First-principles data

When a Pt dopant on an Al site in aluminum nitride (charge +1, spin 1, about C3v symmetry, nucleus: Al with 4 N at 1.87 to 1.91 Å, 2.99 Å from the atom with the most spin, mean of 3 alike) is calculated with r²SCAN on HSE06 geometries (remark: the isotropic part lacks core polarization), the isotropic ²⁷Al hyperfine coupling a is -4.36 MHz and the axial ²⁷Al hyperfine coupling b (A∥ = a + 2b) is 0.41 MHz.